DFT results

Rh_i in amorphous Y2Si2O7, mean over cells' lowest sites
functional: PBEsol on r²SCAN geometries
remark: not checked against measurements; a learned potential made the glass
(+3/+2) thermodynamic transition level above the valence band edge: 0.97 eV
(+2/+1) thermodynamic transition level above the valence band edge: 1.39 eV
(+1/-1) thermodynamic transition level above the valence band edge: 2.48 eV

AlTi2N (P6_3/mmc), vacancy-mediated Hf diffusion, on Al's site, paired with a vacancy of Al
functional: RPBE on r²SCAN geometries
remark: the same calculation in r2SCAN missed its lab check; an upper bound; diffusion in real samples may be far faster
Q with thermal equilibrium vacancies (relative to bulk Al): 3.69 eV

GeSe (amorphous), reaction Ge-Ge + H2O → Ge-OH + H-Ge of one molecule with one Ge-Ge bond, lowest found in a search over such bonds
functional: PBE0-D3(BJ) on r²SCAN+rVV10 geometries
remark: the same calculation in r2SCAN+rVV10 missed its lab check on reaction energies; a learned potential made the glass
reaction energy ΔE referenced to the isolated molecule and the bare glass, negative if favorable: 0.24 eV

α-cristobalite SiO2(101) with 4.9 single silanols per nm², reaction O-SiMe3* + Zr(NMe2)4 → O-Zr(NMe2)3* + SiMe3(NMe2) (inhibitor's displacement; following O-H* + SiMe3(NMe2) → O-SiMe3* + HNMe2; the grafted Si is bonded to one O of the surface), 1.63 nm² cell
functional: HSE06-D3(BJ)//r²SCAN+rVV10
remark: not checked against measurements; a barrierless path may exist; the saddle may be that of another motion
Ea (relative to the adsorbed state): 2.02 eV
saddle-point energy relative to the separated reactants: 0.93 eV

α-Al2O3 (R-3c), La–Cl complex (La_Al–Cl_O), charge +1
functional: r²SCAN
O Bader charge (one atom, 4.0 Å from the defect center): -1.67 e
O Bader charge (one atom, 4.9 Å from the defect center): -1.67 e
O Bader charge (one atom, 5.4 Å from the defect center): -1.68 e
O Bader charge (one atom, 5.8 Å from the defect center): -1.68 e

β-Si3N4 (P63/m), Tc on Si's site, net spin 1 μB at charge +2 and 2 μB at charge +1
functional: DD-r²SCAN
remark: such values missed their lab check
Eem for electron capture at q = +2 (vertical, if radiative): 5.66 eV
E_abs for hole photoemission to the valence band from q = +2 (vertical): 1.29 eV

3C-SiC (F-43m), Co incorporated on the Si sublattice, net spin 0 μB at charge +1 and 1 μB at charge 0
functional: HISS
mass-weighted lattice relaxation ΔQ between the +1 and 0 charge states: 0.77 amu^½ Å
largest single-atom relaxation between charge states +1 and 0: 0.06 Å

a Ga vacancy near the interface of SiO2 on GaN(1-100), 6.3 Å into the GaN from interface 1, at a site bonded to 4 N
functional: HSE
remark: one site in one model; the defect moves or rebonds away from this site
net spin moment of the cell at charge +2: 1 μ_B
d_min(N–N) across the vacancy, q = +2: 1.42 Å
peak single-atom spin from Hirshfeld population analysis, on N, in the +2 charge state: 0.42 μ_B

amorphous ternary oxide containing indium and zinc in a mole ratio of 5 to 1, O atom (bonded to 4 In; to 3 In without the defect; 2.79 Å from the defect) at interstitial H (charge -1; as H on metal; nearest metals In at 1.9 Å, In at 2.0 Å, Zn at 2.7 Å, In at 3.2 Å and In at 3.4 Å)
functional: HSE06 on r²SCAN geometries
remark: such values missed their lab check; a learned potential made the glass; usually not the lowest form at this charge
electric quadrupole coupling constant C_Q of the O-17 nucleus: -3.38 MHz

HfO2 (polar orthorhombic Pca2₁) doped with Gd on 12.5% of the cation sublattice and charge-balanced by vacancies on 3.12% of O sites, (111) film at 0% biaxial strain, one quasi-random Hf28Gd4O62 cell
functional: DFT-LDA
remark: not checked against measurements
a-axis lattice parameter: 5.194 Å
b-axis lattice parameter: 5.030 Å
cell parameter c: 5.079 Å

H3PO4-mediated Ge–O bond scission in the GeO2 model cluster Ge(OGeH3)(OH)2-OGeH3 in water, 3 further explicit waters, etchant at 1 mol/L, associative path
functional: r²SCAN-D4/SMD//B3LYP-D4
remark: this method missed its lab check
activation free energy at 25 °C (largest rise from the reactants or any earlier minimum): 27.3 kJ mol⁻¹
decadic logarithm of the Eyring–Polanyi rate per bond in s⁻¹ at 25 °C with etchant at 1 mol dm⁻³: 8.0

Si(110) covered with hydrogen except at the reacting site, gain peak (mostly the Si-H stretch of SiH bonded to three Si; the lower in wavenumber of 2 such) in the infrared difference spectrum (after less before, reacting groups only, field normal to the surface, 20 cm-1 line width) of the step GaCl3(g) → GaCl2* + Cl* (at two bonded surface atoms (bare Si and bare Si)), 1.3 nm² cell
functional: r²SCAN+rVV10
remark: not checked against measurements; the product may have lower forms
IR intensity gain per cell, expressed as a single line of equal peak height: 5.1 km/mol

amorphous ternary oxide containing indium and zinc in a mole ratio of 1 to 5, In atom (bonded to 5 O; 2.49 Å from the defect) at an O vacancy holding one H (charge -1; as H on metal; the missing O was bonded to 2 In and 2 Zn; nearest metals Zn at 1.8 Å, Zn at 2.0 Å, In at 2.3 Å, In at 2.7 Å and Zn at 3.4 Å)
functional: HSE06 on r²SCAN geometries
remark: such values missed their lab check, which had only other elements; a learned potential made the glass; it may ionize in a larger cell; metals trap two of the electrons, and in HSE06 such forms are almost never as stable as charge +1
¹¹⁵In nuclear quadrupole coupling constant (C_Q): 304 MHz

SiH3N(CH3)2* → SiH2N(CH3)2* + H* on tetragonal WSi2(112), Si-terminated, 9.6 CO nm⁻² precoverage, 1.24 nm² cell
functional: rev-vdW-DF2
remark: this method missed its lab check on clean surfaces' barriers; the surface itself rearranges; the layer rearranges into a lower form than its reference; an adsorbed state may be short-lived; the layer has a lower arrangement that the search missed; the barrier may be far too high, as the path may not begin at the reactant's lowest pose; the saddle has no imaginary mode on a rigid slab; counts from the reactant's rearranged layer; the search may have missed a lower arrangement of the layer; may include a further rebuilding of the surface; the layer is metastable
activation barrier relative to the adsorbed reactant: 0.64 eV

reaction Cu(P(CH3)3)Cp(g) + 1/2 N2H4(g) → Cu(s) + CpH(g) + P(CH3)3(g) + 1/2 NHNH(g)
functional: optB88-vdW//rev-vdW-DF2
remark: this method missed its lab check, putting depositions too far uphill
electronic contribution to the reaction energy: 0.26 eV
reaction free energy ΔG(T = 200 °C, pi = 1 bar for each gas): -0.49 eV
reaction free energy ΔG(T = 300 °C, pi = 1 bar for each gas): -0.62 eV
reaction free energy ΔG(T = 400 °C, pi = 1 bar for each gas): -0.74 eV

amorphous In-Zn oxide (In:Zn = 1:3), Zn atom (bonded to 4 O; 2.53 Å from the defect) at interstitial H (charge -1; as H on metal; nearest metals In at 1.8 Å, Zn at 2.5 Å, Zn at 2.6 Å, Zn at 2.7 Å and Zn at 3.2 Å)
functional: LAK on r²SCAN geometries
remark: such values missed their lab check; a learned potential made the glass; usually not the lowest form at this charge
⁶⁷Zn NQCC (C_Q): -16.4 MHz

polar orthorhombic ZrO2, Si interstitial
functional: DD-RSH-CAM
remark: the guest may have taken a host atom's site
minimum Si–Zr interatomic distance in charge state -4: 2.43 Å

C (Fd-3m), Cd on a lattice site, charge 0, spin 1, about C3v symmetry, nucleus: C with 4 C at 1.48 to 1.56 Å, 1.48 Å from the atom with the most spin, mean of 3 alike
functional: r²SCAN on HSE06 geometries
remark: in a test radical the isotropic part was over 25% off the all-electron value
carbon-13 contact hyperfine coupling: -8.76 MHz
dipolar part of the ¹³C hyperfine interaction, (A∥ − A_iso)/2: 0.67 MHz

tetragonal MoSi2(110) ∥ α-quartz SiO2(0001) (O-terminated) coincidence interface with B on an Si site, one solute atom per 1.59 nm², matched at 9:7 surface cells, rotated by 19°, SiO2 strained by 4.4% and 4%
functional: GGA-PBEsol
remark: the same calculation in r2SCAN missed its lab check; an idealized interface, with no sites tried inside the SiO2; the partner has distorted; the fracture surfaces are metastable; a lower, rearranged form isn't counted; the conductor would break within itself first; the bare oxygen-rich face may have a lower form
Rice-Wang change in work of separation per solute atom, solute on the MoSi2 fracture surface (negative if embrittling): 0.22 eV

clean (010) surface of β-Ga2O3, C atom (bonded to O and Mo; one of 5 alike) of intact adsorbed Mo(CO)6, coverage 0.73 per nm²
functional: r²SCAN ΔSCF on r²SCAN+rVV10 geometries
remark: not checked against measurements; the surface is metastable, as it has a lower form
initial-state part of the C 1s shift (relative to C bonded to O and Mo in gaseous hexacarbonylmolybdenum): 1.10 eV

Al2O3 on In0.5Ga0.5As(001) (cation-term.), O atom (bonded to 2 Al at 1.74 Å and 1 In at 2.17 Å; 3.9 Å from the defect's centre; 1.3 Å into the amorphous Al2O3 from the interface) at a Ga dangling bond (backed by two As and one O) with added Cl (charge 0; 0.1 Å into the In0.5Ga0.5As from the interface) in a stack
functional: r²SCAN ΔSCF on HSE06 geometries
remark: atoms' shifts narrowly missed their lab check; one small model of the interface; the alloy is an ordered stand-in
O 1s core-level shift with respect to the mean binding energy in the interior of a-Al2O3 without the defect: -0.76 eV

reaction AlCl3* → AlCl2* + Cl* on Al-terminated γ-TiAl(110) precovered with 3.7 CH3CH(CH3)O per nm², 1.37 nm² cell
functional: r²SCAN+rVV10//rev-vdW-DF2
remark: the same calculation in rev-vdW-DF2 missed its lab check on clean surfaces' barriers; the layer rearranges into a higher form than its reference, and a lower one may exist; the search may have missed a lower arrangement of the layer; any barrier to entering the layer is left out; no saddle, as the path falls straight to the products; the slab's lower magnetic state isn't used
peak energy of the proposed reaction pathway with respect to the gaseous reactant: -1.82 eV

amorphous Ru48Al12O40, melt-quenched, atoms at rest
functional: LDA + Kubo-Greenwood on PBEsol geometries
remark: the same calculation in r2SCAN missed its lab check on glasses; the true value may be far higher, owing to localization; its elements have begun to separate, so it may depend on the cell's size; a learned potential made the glass
zero-temperature resistivity: 289 μΩ-cm

amorphous ternary oxide containing indium and gallium in a mole ratio of 1 to 1, O atom (bonded to 2 In and 1 Ga; 3.21 Å from the defect) at interstitial H (charge -1; as H on metal; nearest metals In at 1.8 Å, In at 2.1 Å, In at 3.1 Å, Ga at 3.3 Å and Ga at 3.3 Å)
functional: HSE06 on r²SCAN geometries
remark: such values missed their lab check; a learned potential made the glass; usually not the lowest form at this charge; includes a lasting rearrangement of the glass
electric quadrupole coupling constant C_Q of the O-17 nucleus: 2.94 MHz

m-HfO2, Cu–Sn complex (Cu_i–Sn_Hf), charge +2, spin 1/2, about C1 symmetry, nucleus: O with 1 Cu at 1.93 Å, 2 Hf at 2.14 to 2.22 Å and 1 Sn at 2.15 Å, 1.93 Å from the atom with the most spin
functional: HSE
isotropic ¹⁷O HFCC: -40.4 MHz
electron–nuclear dipolar coupling constant T for ¹⁷O (A∥ = A_iso + 2T): -15.6 MHz
¹⁷O quadrupolar coupling constant CQ: 3.76 MHz
quadrupolar asymmetry parameter ηQ: 0.57
site spin magnetisation (Voronoi-cell integration): 0.085 electrons
s-orbital spin population in the atom's PAW sphere: 0.005 electrons

cubic (zinc-blende) ZnS(110) with H2S adsorbed two-thirds molecularly and one-third dissociatively as SH and H, at one molecule per surface Zn site, band of the S-H stretch of weakly hydrogen-bonded SH2 bonded to Zn (the highest in wavenumber of 4 such; one mode per cell), 1.2 nm² cell
functional: rev-vdW-DF2
wave number (harmonic): 2331 cm⁻¹

an extra Sb atom in amorphous La2O3, mean over cells' lowest sites
functional: r²SCAN
remark: not checked against measurements; a learned potential made the glass
(+3/-1) thermodynamic transition level above the valence band edge: 2.25 eV

luzonite Ga3AlAs4 (P-43m), Ba on Ga's site, an ordered alloy
functional: DD-RSH-CAM
remark: this method missed its lab check on levels
zero-phonon line for electron capture in charge state 0: 1.15 eV
lattice relaxation energy for electron capture by the 0 charge state: 0.29 eV
mean phonon energy ħω for electron capture at q = 0: 16 meV
classical electron capture barrier ΔEb (initial charge 0): 0.65 eV
peak photon energy emitted if electron capture by the 0 charge state is radiative: 0.86 eV
emission FWHM at 300 K for electron capture in charge state 0: 0.29 eV

tetragonal perovskite TiPbO3, Ce incorporated on the Ti sublattice
functional: HSE
remark: this charge state isn't settled
minimum Ce–O interatomic distance in charge state +2: 2.13 Å
off-center distance of the Ce dopant, charge state +2: 0.09 Å
minimum Ce–O interatomic distance in charge state 0: 2.05 Å
off-center distance of the Ce dopant, charge state 0: 0.10 Å
minimum Ce–O interatomic distance in charge state -1: 2.17 Å
off-center distance of the Ce dopant, charge state -1: 0.19 Å

bilayer of boron phosphide on MoSSe (Se-Mo-S from the bottom) in AbA Cb stacking, sites lettered from the bottom, anions in capitals, strained to a common lattice
functional: optB86b-vdW
remark: not checked against measurements
dipole potential step (upper vacuum relative to lower vacuum): -454.0 mV
rigid-layer shear (C) mode frequency: 30.1 cm⁻¹
interlayer breathing frequency ωLB in the rigid-layer model: 58.7 cm⁻¹

NiSi (Pnma), P at a vacancy trap on the Ni sublattice
functional: PBEsol on rescaled r²SCAN geometries
remark: not checked against measurements; the lowest interstitial has a host atom off its site, which may take a high barrier to reach; in the undisturbed crystal it would dissolve less, bind to vacancies much more strongly and perhaps move faster
log10 of the vacancy concentration per host atom required to trap 50% of the P at 100 °C: -27.0
log10 of the vacancy concentration per host atom required to trap 50% of the P at 400 °C: -15.0
log10 of the vacancy concentration per host atom required to trap 50% of the P at 800 °C: -9.5

added chlorine atom in amorphous Ta75Si25, mean over cells, without zero-point energy
functional: r²SCAN
remark: not checked against measurements; for H in metallic glasses such barriers are mostly above the measured ones; a learned potential made the glass
activation energy for permeation per atom relative to Cl2 gas: 3.15 eV